Calculated properties

Crystal	Symmetry	System	Method	Remark	Result
trigonal CsSnBiI$_{6}$ (cesium tin bismuth iodide)	#163	-	PBEsol	-	directional harmonic mean hole mass ⟨1/m$_{h}$*⟩⁻¹ 6.183 m0
tetragonal HfZr$_{3}$CN$_{3}$	#99	W$_\text{Zr}$ (next to 6 N), substituted fraction x = 1/12	r2SCAN+SOC	-	ΔE$_{sub}$ 4.30 eV
YBiO$_{2}$I$_{2}$	-	Se$_\text{I}$ (next to 1 Bi, 4 I, 4 O and 4 Y) in a sheet, substituted fraction x = 1/8	PBEsol	doubtful	work function Φ 6.16 eV
orthorhombic CaMg$_{2}$S$_{3}$ (calcium magnesium sulfide)	#71	-	r2SCAN	-	V/N 19.5 Å³ per atom
trigonal La$_{2}$PbI$_{2}$ (lanthanum lead iodide)	#164	-	r2SCAN+D3(BJ)	-	E$_{f}$ -1.54 eV/atom
tetragonal ScCo$_{2}$NiC (scandium cobalt nickel carbide)	#123	neutral Sc$_\text{Ni}$, 30-atom supercell, elemental reference states	PBEsol	-	formation energy 0.25 eV
HfAgZn	I4mm	-	PBEsol	-	density of states N(E) averaged over approximately E$_{F}$ ± 0.2 eV 0.794 states/eV per atom; Fermi-surface average of v$_{F}$ 4.634 10⁵ m/s; G$_{Hill}$ 35.77 GPa; Hill-averaged Young's modulus 97.73 GPa; elastic constant C$_{11}$ 135.6 GPa; elastic constant C$_{12}$ 114.0 GPa
tetragonal K$_{2}$NaNbO$_{4}$ (potassium sodium niobium oxide)	#82	(100)-oriented surface, film 11.4 angstroms in thickness	HSE06	-	IP 5.91 eV
orthorhombic Ba$_{2}$SrS$_{3}$ (barium strontium sulfide)	#71	(100)-oriented surface, film 11.0 angstroms in thickness	LDA	doubtful: it includes the strain energy of another functional's geometry	E$_{surf}$ 0.85 J m-2
Hf2BTe	R-3m	neutral Te vacancy, 28-atom cell	r2SCAN	-	mean radial shift ⟨Δr⟩ of the defect's first neighbours (negative if inward) 0.003 angstrom; maximum displacement of a host atom from its unrelaxed position 0.069 angstrom
tetragonal Hf$_{2}$Ge (hafnium germanide)	#140	Pt$_\text{Ge}$, substituted fraction x = 1/8	r2SCAN	doubtful: it includes the strain energy of another functional's geometry	ΔE$_{sub}$ 0.35 eV
PtZn3	Pm-3m	neutral O interstitial, 32-atom cell	MGGAC	doubtful	density of states N(E) averaged over approximately E$_{F}$ ± 0.4 eV 0.235 states/eV per atom
(010) monoclinic K$_{2}$N$_{2}$F surface	#12	film 5.7 angstroms in thickness	HSE06	doubtful: it includes the strain energy of another functional's geometry	E$_{surf}$ 0.24 J m-2
BaRh3B2	P6/mmm	Ni substituting for Rh, 1 in 18	PBEsol	-	ΔE$_{sub}$ 0.95 eV
(100) tetragonal Sc$_{4}$CS$_{3}$ surface	#139	film 12.6 angstroms in thickness	r2SCAN+D3(BJ)	doubtful: it includes the strain energy of another functional's geometry	E$_{surf}$ 0.96 J m-2
rhombohedral AsP	#166	-	r2SCAN+D3(BJ)	-	density of states N(E) averaged over approximately E$_{F}$ ± 0.2 eV 0.101 states/eV per atom
(0001) hexagonal Ir-Al compound IrAl$_{3}$ surface	#194	film 7.7 angstroms in thickness	r2SCAN+rVV10	doubtful: it includes the strain energy of another functional's geometry	E$_{surf}$ 1.74 J m-2
BaRh2In5	Immm	(010) surface, 19.5 Å film	r2SCAN	-	average nearest-neighbor distance 2.751 angstrom; height difference between the highest and lowest nuclei in the film 18.44 angstrom; separation of the closest pair of atoms 2.559 angstrom
tetragonal Mg-Y-Ga compound MgY$_{4}$Ga$_{3}$	#123	neutral Vac$_\text{Mg}$, 32-atom supercell, elemental reference states	HSE06	doubtful: it includes the strain energy of another functional's geometry	formation energy 0.37 eV
MAX-phase Nb$_{2}$GaC	-	Sc$_\text{Nb}$, substituted fraction x = 1/16	r2SCAN	-	density of states N(E) averaged over approximately E$_{F}$ ± 0.4 eV 0.369 states/eV per atom
triclinic TiN$_{3}$Cl$_{3}$	#2	-	r2SCAN+D3(BJ)	-	unit cell dimension a 5.790 angstrom; lattice parameter b 6.616 angstrom; cell length c 7.506 angstrom
monoclinic LaTi$_{3}$O$_{7}$ (lanthanum titanium oxide)	#11	N$_\text{O}$ (site 5 of 7), substituted fraction x = 1/28	r2SCAN	-	unit cell dimension a 6.506 angstrom; lattice parameter b 3.886 angstrom; cell length c 10.39 angstrom; average distance from the dopant site to its 3 nearest neighbors 1.948 angstrom; change in average atomic volume 0.265 %
tetragonal Rb$_{2}$TeCl$_{4}$I$_{2}$	#87	-	TASK	-	directional harmonic mean hole mass ⟨1/m$_{h}$*⟩⁻¹ 1.481 m0
rhombohedral Ga$_{3}$PSb$_{2}$	#146	Ge$_\text{Ga}$ (site 3 of 4), substituted fraction x = 1/24	HSE06	doubtful	ΔE$_{sub}$ 1.46 eV